Crystal; Symmetry; Theory; Cell volume per atom [Å³/atom]
Hg3P2; #224; SevenNet-0 (machine-learned potential); 26.8